Computed values

Crystal & System & Method & Remark & O 1s binding energy shift without final-state effects, relative to the O average in the defect-free film [eV] & Initial-state O 1s core-level binding energy shift relative to the same atom in the defect-free structure [eV] \\
\hline
amorphous In2O3 & O atom (bonded to 3 In; 3.98 Å from the defect) at interstitial H (charge -1; as a hydroxyl; nearest metals In at 2.7 Å, In at 2.8 Å, In at 2.9 Å, In at 3.0 Å and In at 3.1 Å) & DFT (r2SCAN) & not checked against measurements; a learned potential made the glass; it may ionize in a larger cell; metals trap two of the electrons, and in HSE06 such forms are almost never as stable as charge +1; without the cell's charged background, about 0.2 eV higher per unit of positive charge; with the core hole its sign may differ & 0.05 & -0.09 \\
amorphous In-Ga-Zn oxide (In:Ga:Zn = 3:1:2) & O atom (bonded to 2 In and 1 Zn; 3.81 Å from the defect) at an O vacancy (charge +2; the missing O was bonded to 2 In and 2 Zn; nearest metals Zn at 2.1 Å, In at 2.4 Å, In at 2.5 Å, Zn at 2.5 Å and In at 3.2 Å) & DFT (r2SCAN) & not checked against measurements; a learned potential made the glass; without the cell's charged background, about 0.2 eV higher per unit of positive charge; with the core hole its sign may differ & -0.10 & 0.01 \\
amorphous oxide of In and Ga in the atomic ratio 1:2 & O atom (bonded to 3 Ga; 2.65 Å from the defect) at interstitial H (charge -1; as H on metal; nearest metals Ga at 1.5 Å, Ga at 2.2 Å, Ga at 2.8 Å, Ga at 3.1 Å and Ga at 3.7 Å) & DFT (r2SCAN) & not checked against measurements; a learned potential made the glass; usually not the lowest form at this charge; includes a lasting rearrangement of the glass; without the cell's charged background, about 0.2 eV higher per unit of positive charge; with the core hole its sign may differ & -0.24 & 0.00 \\
amorphous In-Ga-Zn oxide (In:Ga:Zn = 3:1:1) & O atom (bonded to 3 In and 1 Ga; 2.58 Å from the defect) at an O vacancy (charge +2; the missing O was bonded to 4 In; nearest metals In at 2.4 Å, Ga at 2.4 Å, In at 2.6 Å, In at 2.7 Å and In at 2.7 Å) & DFT (r2SCAN) & not checked against measurements; a learned potential made the glass; the structure isn't a minimum in HSE06; without the cell's charged background, about 0.2 eV higher per unit of positive charge; with the core hole its sign may differ & 0.82 & 0.39 \\
low-density non-crystalline InGaZnO4 (mass density 5.53 g/cm³) & O atom (bonded to 1 In and 3 Zn; 2.77 Å from the defect) at an O vacancy (charge 0; the missing O was bonded to 2 Ga and 3 Zn; nearest metals Zn at 1.7 Å, Ga at 1.7 Å, Ga at 2.3 Å, Zn at 2.4 Å and Zn at 2.5 Å) & DFT (r2SCAN) & not checked against measurements; a learned potential made the glass; with the core hole its sign may differ & 0.16 & 0.29 \\
amorphous In-Ga-Zn-O (In:Ga:Zn = 2:1:2) & O atom (bonded to 3 In and 1 Zn; 3.04 Å from the defect) at an O vacancy (charge 0; the missing O was bonded to 3 In and 1 Ga; nearest metals Ga at 1.8 Å, In at 2.0 Å, In at 2.4 Å, In at 2.5 Å and Ga at 3.5 Å) & DFT (r2SCAN) & not checked against measurements; a learned potential made the glass; with the core hole its sign may differ & 0.08 & -0.03 \\
amorphous In-Ga-Zn-O (In:Ga:Zn = 1:4:1) & O atom (bonded to 4 Ga; 2.81 Å from the defect) at an O vacancy holding two H (charge 0; as two H on metals; the missing O was bonded to 3 Ga; nearest metals Ga at 1.8 Å, Ga at 2.0 Å, Ga at 2.4 Å, Ga at 2.8 Å and Zn at 3.2 Å) & DFT (r2SCAN) & not checked against measurements; a learned potential made the glass; with the core hole its sign may differ & 0.41 & 0.01 \\
amorphous In-Ga-Zn-O (In:Ga:Zn = 5:1:3) & O atom (neighbours In at 2.13 Å (which has 5 O), In at 2.14 Å (5 O), In at 2.21 Å (6 O), In at 2.24 Å (6 O); 3.0 Å from the defect) at interstitial H (charge -1; as H on metal; nearest metals In at 2.0 Å, In at 2.0 Å, Zn at 2.4 Å, Zn at 2.8 Å and In at 3.6 Å) & DFT (r2SCAN) & not checked against measurements; a learned potential made the glass; usually not the lowest form at this charge; without the cell's charged background, about 0.2 eV higher per unit of positive charge; with the core hole its sign may differ & 0.15 & 0.34 \\
amorphous In-Ga-Zn-O (In:Ga:Zn = 5:1:6) & O atom (bonded to 1 In, 1 Ga and 1 Zn; 3.51 Å from the defect) at an O vacancy holding one H (charge +1; as H on metal; the missing O was bonded to 1 In, 1 Ga and 1 Zn; nearest metals Ga at 1.8 Å, In at 2.0 Å, Zn at 2.8 Å, In at 3.4 Å and Zn at 3.7 Å) & DFT (r2SCAN) & not checked against measurements; a learned potential made the glass; without the cell's charged background, about 0.2 eV higher per unit of positive charge; with the core hole its sign may differ & -0.20 & -0.01 \\
amorphous oxide of Ga and Zn in the atomic ratio 1:1 & O atom (bonded to 3 Ga; 2.84 Å from the defect) at an O vacancy holding two H (charge +2; as one H on metal and a hydroxyl; the missing O was bonded to 2 Ga and 1 Zn; nearest metals Ga at 1.7 Å, Ga at 2.1 Å, Zn at 2.2 Å, Zn at 3.3 Å and Zn at 3.5 Å) & DFT (r2SCAN) & not checked against measurements; a learned potential made the glass; without the cell's charged background, about 0.2 eV higher per unit of positive charge; with the core hole its sign may differ & 1.00 & 0.13 \\
amorphous In-Zn oxide (In:Zn = 1:1) & O atom (bonded to 3 In and 1 Zn; 3.64 Å from the defect) at an O vacancy holding one H (charge +1; as H on metal; the missing O was bonded to 3 In and 1 Zn; nearest metals In at 2.0 Å, In at 2.3 Å, In at 2.5 Å, Zn at 2.6 Å and Zn at 2.6 Å) & DFT (r2SCAN) & not checked against measurements; a learned potential made the glass; without the cell's charged background, about 0.2 eV higher per unit of positive charge; with the core hole its sign may differ & 0.04 & 0.08 \\
amorphous In-Ga-Zn oxide (In:Ga:Zn = 1:1:4) & O atom (bonded to 1 In and 3 Zn; 3.14 Å from the defect) at an O vacancy holding one H (charge +1; as H on metal; the missing O was bonded to 1 In and 3 Zn; nearest metals Zn at 1.9 Å, Zn at 1.9 Å, Zn at 1.9 Å, In at 2.4 Å and Zn at 3.4 Å) & DFT (r2SCAN) & not checked against measurements; a learned potential made the glass; without the cell's charged background, about 0.2 eV higher per unit of positive charge; with the core hole its sign may differ & 0.40 & 0.16 \\
amorphous In-Ga-Zn oxide (In:Ga:Zn = 4:2:3) & O atom (bonded to 2 In and 1 Zn; 3.30 Å from the defect) at interstitial H (charge +1; as a hydroxyl; nearest metals Ga at 2.5 Å, In at 2.5 Å, In at 2.6 Å, Ga at 2.7 Å and In at 2.8 Å) & DFT (r2SCAN) & not checked against measurements; a learned potential made the glass; without the cell's charged background, about 0.2 eV higher per unit of positive charge; with the core hole its sign may differ & 0.00 & 0.14 \\
amorphous In-Ga-Zn oxide (In:Ga:Zn = 1:3:6) & O atom (bonded to 1 Ga and 2 Zn; 1.78 Å from the defect) at interstitial H (charge +1; as a hydroxyl; nearest metals Zn at 2.4 Å, Zn at 2.5 Å, Zn at 2.5 Å, Zn at 2.6 Å and Ga at 2.8 Å) & DFT (r2SCAN) & not checked against measurements; a learned potential made the glass; without the cell's charged background, about 0.2 eV higher per unit of positive charge; with the core hole its sign may differ & 0.41 & 0.52 \\
amorphous In-Ga-Zn oxide (In:Ga:Zn = 1:2:1) & O atom (bonded to 2 Ga and 2 Zn; to 2 Ga and 1 Zn without the defect; 3.64 Å from the defect) at an O vacancy holding one H (charge -1; as H on metal; the missing O was bonded to 1 In, 1 Ga and 1 Zn; nearest metals In at 2.0 Å, Zn at 2.1 Å, Ga at 2.6 Å, Ga at 3.2 Å and Zn at 3.5 Å) & DFT (r2SCAN) & not checked against measurements; a learned potential made the glass; metals trap two of the electrons, and in HSE06 such forms are almost never as stable as charge +1; includes a lasting rearrangement of the glass; without the cell's charged background, about 0.2 eV higher per unit of positive charge; with the core hole its sign may differ & 0.35 & 0.27 \\
amorphous In-Zn oxide (In:Zn = 2:1) & O atom (bonded to 3 In; 3.20 Å from the defect) at interstitial H (charge -1; as a hydroxyl; nearest metals Zn at 2.5 Å, Zn at 2.6 Å, In at 2.6 Å, In at 2.6 Å and In at 2.8 Å) & DFT (r2SCAN) & not checked against measurements; a learned potential made the glass; it may ionize in a larger cell; metals trap two of the electrons, and in HSE06 such forms are almost never as stable as charge +1; includes a lasting rearrangement of the glass; without the cell's charged background, about 0.2 eV higher per unit of positive charge; with the core hole its sign may differ & -0.34 & -0.03 \\